Crystal	Symmetry	Functional	Arithmetic mean of the Voigt and Reuss shear moduli [GPa]	E_VRH [GPa]	Hill-averaged Poisson ratio	Polycrystalline longitudinal elastic wave velocity vl [km/s]	Shear sound speed (polycrystalline) [km/s]	ΘD (elastic) [K]
RuNi7Si4	C2/m	PET-OMat-S (machine-learned potential)	73.00	195.9	0.342	6.299	3.089	460.4